Simulation summary

CsCo2P2 (I4/mmm), (100) surface, 5.5 Å thick film
functional: DFT (LDA)
remark: doubtful
near-Fermi-level density of states (DOS, window half-width ≈ 0.2 eV): 0.977 states/eV per atom

InBi (P4/nmm), Mn substituting for In, 1 in 16
functional: DFT-r2SCAN
spin polarization near the Fermi level: 6.32 %
total magnetization of the cell: 4.431 μB
largest on-site spin moment: 4.528 μB

TiTaCo3Cu (R3m), substitutional Zr impurity at the Ti site, on 1 of 4 sublattice sites
functional: r2SCAN+rVV10
near-Fermi-level density of states (DOS, window half-width ≈ 0.4 eV): 1.201 states/eV per atom

RuBiAs (P2_1/c), (001) surface, 9.0 Å thick film
functional: DFT-r2SCAN
E_vac − E_F: 4.5 eV

CrRh2Sn (I4/mmm)
functional: DFT-r2SCAN
near-Fermi-level density of states (DOS, window half-width ≈ 0.4 eV): 0.514 states/eV per atom
largest on-site spin moment: 3.230 μB

NaSnF2Br (P2_1/m)
functional: DFT (LDA)
remark: doubtful: it includes the strain energy of another functional's geometry
ΔH_f: -2.2 eV atom⁻¹

Ta2WMo8 (C2/m), (100) surface, 15.5 Å thick film
functional: DFT-PBEsol
surface energy σ: 3.5 J/m2

K2SrCd2O4 (C2/m), (010) surface, 7.4 Å film
functional: DFT-HSE06
calculated E_g (direct): 2.821 eV

PdCo7Si2Ge2 (Pm), neutral B interstitial, 24-atom cell
functional: DFT-PBEsol
near-Fermi-level density of states (DOS, window half-width ≈ 0.4 eV): 0.836 states/eV per atom
spin polarization near the Fermi level: -17.58 %
total magnetization of the cell: 4.893 μB
largest on-site spin moment: 0.593 μB

Si2N2O (Cmc21), Se substituting for O, 1 in 12
functional: DFT-HSE06
a: 8.998 Å
cell parameter along the b axis: 5.500 Å
unit cell dimension c: 4.858 Å
mean dopant–neighbour distance over the 2 closest atoms: 2.212 Å
atomic volume change ΔΩ/Ω_0: 1.094 %

monoclinic tungsten diphosphide
functional: HISS
near-Fermi-level density of states (DOS, window half-width ≈ 0.4 eV): 0.194 states/eV per atom

Hf3ZrW4Ag4 (I4mm)
functional: DFT-HSE06
remark: doubtful: it includes the strain energy of another functional's geometry
mixing energy relative to HfWAg and ZrWAg in the P4/nmm structure: 0.496 meV/atom